When a surface Hf atom (bonded to 6 O, and to N of the adsorbate; 1.5 Å below the adsorbate-free surface's top heavy atom) beside intact adsorbed NEt3 on hydroxylated monoclinic HfO2(-111), with 2.3 terminal OH and 2.3 bridging OH per nm² (coverage 0.76 per nm²) is calculated with HSE06 ΔSCF on r²SCAN+rVV10 geometries (remark: its lab check passed, but had no case like this; less sure for a transition metal in a compound), the Hf 4f7/2 core-level shift with respect to the substrate line is 0.27 eV.